{"compound": "one Ni atom on free-standing pristine monolayer 1H-MoS2", "system": "where it lands, in a periodic sheet of 81 atoms", "method": "HSE06+rVV10 on r2SCAN+rVV10 geometries", "highest occupied molecular orbital (HOMO) energy with respect to the vacuum on the atom's side of the sheet [eV]": -6.14, "LUMO level, with the atom-side vacuum level as zero [eV]": -4.12}